The band of the O-H stretch of OH bonded to Si (2 modes per cell) at the reacting site before the step O-H* + SiMe3(NMe2) → O-SiMe2(NMe2)* + CH4 on amorphous SiO2 with 4.1 OH/nm² (cell covering 1.5 square nanometres) was studied in rev-vdW-DF2 (remark: such values missed their lab check in r2SCAN+rVV10; one small patch, and a learned potential made the glass), where its intensity-weighted mean harmonic frequency equals 3716 1/cm.

Within HSE06 at r²SCAN's lattice, Bi on Si's site next to C on Si's site in diamond cubic Si [Fd-3m] (charge 0, C3v symmetry, local vibrational mode: the only one, 2-fold degenerate) is found to have a vibrational wavenumber in the harmonic approximation using a cell with 64 sites and a single k point of 710 1/cm.